Simulation summary

Q: What does PET-OMat-S (machine-learned potential) give for the V_{Y} (q = 0) defect (13-fold site) in Y8Te in P-62m, No. 189 (Y-rich environment, 27 atoms per supercell)?
A: The energy of formation is 1.70 eV.

Task: estimate the r²SCAN+D3(BJ) result for the Sn_{i} (q = 0) defect in Pd3Sn2S2 in I213, No. 199 (28-atom supercell, referenced to the pure elements).
Answer: energy of formation 1.96 eV